Crystal  Symmetry  Case  Method  Remark  Result
AlSc  No. 221  freestanding 3.02 nm (111) film, 31 atomic layers, both faces Al-terminated  r2SCAN  this method missed its lab check on elements' work functions  work function Φ 4.60 eV
initially bare Rh(111), after adsorbing 5.4 N per nm²  -  0.75 nm² cell  rev-vdW-DF2//r²SCAN+rVV10  r2SCAN+rVV10 missed its lab check on level shifts; r2SCAN+rVV10's magnetism here may be an artefact  Φ 5.91 eV; Δφ vs. the unmodified surface 0.46 eV
initially bare W(110), after adsorbing 4.7 Br per nm²  -  0.85 nm² cell  r²SCAN+rVV10  this method missed its lab check on level shifts  Φ 4.30 eV; Δφ vs. the unmodified surface -0.63 eV
AlRu  No. 221  freestanding 4.01 nm (110) film, 19 atomic layers  RPBE on rescaled r²SCAN geometries  this method missed its lab check on elements' work functions  work function Φ 4.59 eV
Ti  No. 194  freestanding 0.23 nm (0001) film, 1 atomic layer  r2SCAN  this method missed its lab check on elements' work functions; magnetic here, unlike the bulk, perhaps spuriously  work function Φ 4.10 eV
an adlayer of C2H5 on Al-terminated NiAl(100)  -  1.0 nm² cell  rev-vdW-DF2  -  WF at 1.0 per nm² 4.17 eV; average net Bader charge on each adsorbate at 1.0 nm^-2 -0.76 e; WF at 3.0 per nm² 4.10 eV; average net Bader charge on each adsorbate at 3.0 nm^-2 -0.75 e; WF at 4.0 per nm² 4.05 eV; average net Bader charge on each adsorbate at 4.0 nm^-2 -0.74 e
Al(CH₃)* on Al/Cu-terminated θ-CuAl₂(101)  -  1.41 nm² cell  rev-vdW-DF2  lies above a mixture of thinner and denser layers in rev-vdW-DF2  WF at 2.8 per nm² 4.48 eV; average net Bader charge on each adsorbate at 2.8 nm^-2 0.44 e
OsAl  Pm-3m  free-standing 2.33 nm thick (110) film, 11 atomic layers  RPBE on rescaled r²SCAN geometries  this method missed its lab check on elements' work functions  work function Φ 4.73 eV
CH₃ adsorbates on η2-CuAl(001) with Al/Cu termination, b < c < a axis convention  -  1.23 nm² cell  rev-vdW-DF2  -  WF at 0.8 per nm² 4.24 eV; average net Bader charge on each adsorbate at 0.8 nm^-2 -0.72 e; WF at 4.1 per nm² 4.72 eV; average net Bader charge on each adsorbate at 4.1 nm^-2 -0.71 e; WF at 5.7 per nm² 4.88 eV; average net Bader charge on each adsorbate at 5.7 nm^-2 -0.69 e